When As substituting for Si at the Σ3 (112)[1-10] symmetric tilt grain boundary in diamond-cubic Si (substituting on the most compressed Si site, charge +1, one solute atom per 1.45 nm²) is calculated with r²SCAN (remark: not checked against measurements; no finite-size charge correction), the segregation energy from a substitutional site in bulk Si (negative if bound) is -0.18 eV.